DFT results

- SrCuSeF(101) (space group #129), terminated by Sr over CuF: r²SCAN surface energy 0.7 J/m²
- CaZn3O4 (space group #8), H_i defect: r2SCAN with HSE06 band edges transition level above valence band (+1/0) 2.98 eV, transition level below conduction band (+1/0) 0.04 eV
- Ba3Y2Cu2PtO10(100) (space group #12), terminated by YO2 over O: r²SCAN outer atoms move out from slab middle (O) -0.13 Å, outer atoms move out from slab middle (Y) -0.30 Å
- lithium tantalate(011) (space group #62), terminated by O over half a plane of Li and TaO: r²SCAN tensile surface stress averaged over directions -2.9 N/m